Computed values

Compound & Space group & Method & Calculated band gap [eV] \\
\hline
Sr2SbI & R-3m & r²SCAN+rVV10 & 1.40 \\
PdP2O6 & Pmna & r²SCAN+rVV10 & 2.23 \\
SrLa2S3F2 & P4/nmm & HSE & 2.43 \\
Ba2TeSe & R-3m & HSE & 2.39 \\